Simulation summary

formula & symmetry & method & refractive index & birefringence Δn \\
\hline
Cs2GeF6 & P-3m1 & r2SCAN, of the electrons alone, at long wavelengths & 1.477 & 0.022 \\